* Cs2HfCl4Br2 in C2/m, (100) surface, 12.7 Å film: DFT-r2SCAN electron affinity χ 2.16 eV
* Ag3CuZn12 in P4/mmm, Hg substituting for Ag (site 2 of 2), 8.33% Hg: r²SCAN+rVV10 DOS within ~0.4 eV of E_F 0.246 states/eV per atom